Computed values

* ordered Mg0.5Hg0.5O (R-3m, no. 166): the relaxation of a second structure type (r2SCAN) computed change of the functional's gap to the chalcopyrite form -1.92 eV, change of volume to the chalcopyrite form 8.1 %
* Sc3As2 (Pnma): r²SCAN (remark: the magnetic order is undecided) net magnetic moment 0.17 μB/atom
* Y2O2Se (P-3m1): the RPA on the bulk modulus (on r2SCAN's orbitals) bulk modulus by the RPA 122 GPa
* Be2MgSe3 (Cmc21, no. 36), (310) face: r²SCAN surface energy 0.47 J/m2
* ilmenite-type MnSnO3 (R-3): the RPA on formation and cohesion (on r2SCAN's orbitals) (remark: from α-Mn, white Sn and O2 molecules) formation energy by the RPA -1.981 eV per atom
* MnNiF6 (R-3, no. 148): G0W0 from HSE06 least direct gap within one spin by G0W0 from HSE06 5.94 eV, splitting of the conduction edge between the spins by G0W0 from HSE06 0.64 eV, band gap by G0W0 from HSE06 5.25 eV, splitting of the valence edge between the spins by G0W0 from HSE06 0.74 eV
* InCu2BS4 (I-42m, no. 121): r²SCAN shear modulus 40 GPa, Young's modulus 106 GPa
* MnHf2 (Fd-3m, no. 227): r²SCAN density 11.91 g/cm³, energy above competing phases 37 meV/atom, cohesive energy 5.38 eV/atom, states at Fermi level 0.71 per eV per atom
* nickel orthogermanate (Ni2GeO4) (Fd-3m, no. 227), (100) face: r²SCAN ionization energy 6.51 eV
* RbBaSiO4H (P21, no. 4): r²SCAN formation energy -2.55 eV/atom
* MgCu4Sn-type Ni4MgLa: r²SCAN shear modulus 48 GPa, Young's modulus 127 GPa
* ZrNa2Ge2O7 (P-1, no. 2), (1-10) face: r²SCAN surface energy 0.80 J/m2
* Zn2CdTe3 (Cc, no. 9): r²SCAN electronic permittivity by r2SCAN 7.76
* AlInCu2Se4 (I-4, no. 82): HSE computed least direct gap 1.50 eV, density 5.19 g/cm³, energy above competing phases 3 meV/atom
* CoZr5 (Cmcm, no. 63): r²SCAN formation energy -0.02 eV/atom
* 6H-Ru2GdBa3O9: r²SCAN net magnetic moment 0.00 μB/atom